First-principles data

A sheet of FeNiI2Br2 was studied in GGA-PBEsol (remark: doubtful: the cell and its end members may not have kept one structure), where its energy of mixing from NiIBr and FeIBr as such sheets equals 6.067 meV/atom.